When Pd3Sn on ZnSe(001) is calculated with r²SCAN, the interface energy is 0.74 J/m².

We ran r²SCAN on SiGe(110) with a Nb3Sn overlayer and found that its interface energy is 0.57 J/m².

We ran r²SCAN on Ni2Si on Si(111), with segregated As and found that its interface energy is 0.60 J/m².

We ran r²SCAN on In2AsP(001) with a Cr3Ga overlayer and found that its interface energy is 1.26 J/m².